Simulation summary

In the lab, unstrained SiC (3C, F-43m) shows a hole mass of 0.45 m_e.
Task: estimate the GLLB-SC result for 3C-SiC ((111)-plane biaxial strain: +2%).
Answer: hole mass (harmonic mean over directions) 0.614 m_e

Task: estimate the DD-r2SCANH result for Ba1 O8 Sc4 Sr1 (P-31m) (constrained to the BaSrAl4O8 lattice).
Answer: theoretical band gap 7.19 eV

Experiment gives LaCuTa2O7Cl (phase not stated) an ordered moment of 0.69 μB (for Cu, neutron diffraction).
Task: estimate the DFT-HSE06 result for LaCuTa2O7Cl (P4/mmm).
Answer: largest spin moment on one atom 0.771 μB

Q: What does DFT-r2SCAN give for As6 Ba4 Bi1 Cu8 Sn1 (I-42m)?
A: The density of states within about 0.4 eV of the Fermi level is 0.331 states/eV per atom.

Task: estimate the DFT-PBEsol result for Mg1 O4 Sr3 (Pm-3m).
Answer: bulk modulus 102 GPa

Task: estimate the DFT-r2SCAN result for Cu2 Ga2 Hf1 Zr1 (P-6m2) (uniaxial [0001] strain of +0.5%).
Answer: volume 16.3 Å³ per atom

Task: estimate the r2SCAN+D3(BJ) result for Al2In4N3As3 (Amm2) (remark: doubtful: a label or description may not fit the structure that was computed).
Answer: mean distance from the In site to its first shell of neighbours 2.287 Å

Q: What does MS0 give for C5H4N2O2 (P21/m) (at 2 GPa) (remark: doubtful)?
A: The electron effective mass is 2.83 electron masses.